Simulation summary

BaCoSi (space group P4/nmm, #129)
functional: GAM
net magnetization: 0.10 μB per atom

SrMoF₆(110) (space group I4/m, #87), 13.0 Å thick
functional: BEEF-vdW
net magnetization: 0.16 μB per atom

CrSb₃Se₄S₄ (space group C2/m, #12)
functional: r2SCAN+rVV10
net magnetization: 0.18 μB per atom

MgMnIn4Se7S (space group Cm)
functional: r²SCAN
net magnetization: 0.36 μB per atom

copper(II) niobate(100) (space group P1̄, #2), 14.6 Å thick
functional: HLE16
remark: not the ground state
net magnetization: 0.11 μB per atom

Au₅Ag, (101̄0)-oriented film, thickness ≈ 9 Å, indexed as {11-20} in the underlying hexagonal cell, Ni substituted for the outermost Au
functional: r²SCAN
remark: doubtful
net magnetization: 0.33 μB per atom

Cr₂Hf₂C₃(001) (space group C2/m, #12), 4.8 Å thick
functional: r²SCAN
net magnetization: 0.95 μB per atom

Mg₂FeGa₃(110) (space group Cmcm, #63), 9.0 Å thick
functional: r²SCAN
net magnetization: 0.36 μB per atom

TbAgTe₂(100) (space group P4̄2₁m, #113), 3.5 Å thick
functional: HSE06
remark: not the ground state
net magnetization: 1.50 μB per atom

U₂RhC₂ (space group I4/mmm, #139)
functional: mBEEF
net magnetization: 0.51 μB per atom

La2ZnIrO6 (space group P21/c)
functional: PBEsol
net magnetization: 0.09 μB per atom

K₂NiO₂, (110)-oriented film, ~11 Å thick, outermost Ni replaced by Fe
functional: r²SCAN
net magnetization: 0.60 μB per atom

Fe₄Co₃, (001)-oriented film, film thickness ~10 Å, {100}-oriented with respect to the parent cubic axes, Mn in place of the outermost Fe
functional: MS-B86bl
net magnetization: 2.70 μB per atom

EuIn₂Ir₄Ge₄(100) (space group I4̄2m, #121), 10.4 Å thick
functional: r²SCAN
net magnetization: 0.68 μB per atom

HfZr₂Co₃(101̄0) (space group P3̄m1, #164), 7.7 Å thick
functional: r²SCAN
remark: doubtful
net magnetization: 0.36 μB per atom

YZrCo₂(110) (space group P4/mmm, #123), 6.8 Å thick
functional: PBEsol
remark: doubtful
net magnetization: 0.00 μB per atom

La₃Mn₂N₅(010) (space group Immm, #71), 7.5 Å thick
functional: HSE06
remark: not the ground state
net magnetization: 0.51 μB per atom

Ba₂LaFeO₆ (space group Fm3̄m, #225)
functional: MS2
remark: not the ground state
net magnetization: 0.30 μB per atom

Ca₂CuFeO₃Se(100) (space group P4/nmm, #129), 7.6 Å thick
functional: PBEsol
net magnetization: 0.53 μB per atom

iron monoaluminide(001) (space group Imma, #74), 4.1 Å thick
functional: r²SCAN
net magnetization: 1.32 μB per atom

RbMgCrF₆(112̄0) (space group P312, #149), 7.8 Å thick
functional: PBEsol
net magnetization: 0.33 μB per atom

Fe₃Ni₄Ga (space group Fmmm, #69)
functional: HISS
net magnetization: 1.40 μB per atom

BaEu₂Cu₆Al₃ (space group C2/m, #12)
functional: PBEsol
net magnetization: 1.17 μB per atom

MnPd3Ga2 (space group P4/mmm), (110) surface, 8.9 Å film
functional: PBEsol
net magnetization: 0.71 μB per atom